Task: estimate the SevenNet-0 (machine-learned potential) result for a substitutional phosphorus impurity at the boron site (3-fold site) in UNiB$_4$ [I4/mmm] (1 of 32 replaced).
Answer: energy of substitution 0.31 eV

Q: What does TPSS give for Au$_6$AgSn$_5$ [Pm]?
A: The average DOS within approximately ±0.4 eV of the Fermi level is 0.372 states/eV per atom.

Q: What does r²SCAN+rVV10 give for Ga substituting for Sn in Ca2SnGeTe4 [P2/m] (1 in 4)?
A: The energy of substitution is 0.62 eV.

Q: What does PBEsol+DMFT give for CoNiCuAl [F-43m]?
A: The max. long-lived d moment (PM state) is 0.322 Bohr magnetons, the largest instantaneous d-electron local moment is 1.393 Bohr magnetons and the QP mass enhancement is 1.606.

Q: What does r²SCAN give for a substitutional fluorine impurity at the sulfur site (site 1 of 2) in TaS$_2$ [R$\bar{3}$m] (1 of 16 replaced) (remark: doubtful: it includes the strain energy of another functional's geometry)?
A: The energy of substitution is -1.99 eV.

Q: What does TASK give for the (110) surface of In$_2$AsBi [I$\bar{4}$2d] (4.6 Å thick film)?
A: The VBM depth below vacuum is 4.82 eV.

Task: estimate the r²SCAN result for Mg$_2$Zr$_2$Zn [I4/mmm].
Answer: volume 20.6 Å^3/atom

Task: estimate the HSEsol result for a substitutional magnesium impurity at the palladium site in Pd$_2$B [Pnnm] (1 of 16 replaced).
Answer: average DOS within approximately ±0.4 eV of the Fermi level 0.199 states/eV per atom